In1 S4 Zr2 (P2/m, #10), neutral V_S center (site 1 of 2), 28-atom supercell by hybrid DFT (HSE06) => density of states within about 0.4 eV of the Fermi level 0.307 states/eV per atom
Bi1 Nb5 (C2/m, #12), Sb_Bi center, 1 out of 4 by r2SCAN+SOC => density of states within about 0.4 eV of the Fermi level 0.759 states/eV per atom